According to r2SCAN+rVV10//rev-vdW-DF2, CH3CHCH adsorbed on Ru(10-11) (remark: the same calculation in rev-vdW-DF2 missed its lab check) has an energy of formation from CH₄(g) and H₂(g) of 1.65 eV.